Calculated properties

Calculations on NbWMo2S8 [Imm2] with GFN1-xTB (tight binding) yield a calculated Eg of 0.00 eV.
With GGA-PBEsol, we obtain for strontium hafnium oxide [P4/mbm, #127] (-4.5% (110) biaxial strain, out-of-plane dimension fixed) (remark: doubtful) a calculated Eg of 3.50 eV. Measurements on unstrained SrHfO3 (cubic perovskite, Pm-3m) find a band gap of 6.1 eV.
Calculations on rhombohedral double perovskite Ba2BiTaO6 (+1.6% isotropic strain within the (0001) plane) with SevenNet-0+D3(BJ) (machine-learned potential) yield a softest optical mode frequency at q = 0 (negative if unstable) of 59.11 cm-1.
Calculations on FeC2N2S2 [P-1] (+0.8% biaxial strain in the (001) plane) with rVV10 yield a longest C bond length in the first coordination shell of 1.176 Å and a strain component in the direction normal to (001) of -0.552 %.